DFT results

When Sc2Au3Zn [P-3m1] is calculated with DFT (r2SCAN), the energy of formation is -0.71 eV/atom.